First-principles data

Task: estimate the r2SCAN result for CaScSe2 [R-3m].
Answer: abs. cross section per particle volume (small sphere in water, 400–700 nm) 9.6 μm²/μm³ and abs. cross section per particle volume (small sphere in water, 700–1350 nm) 25 μm²/μm³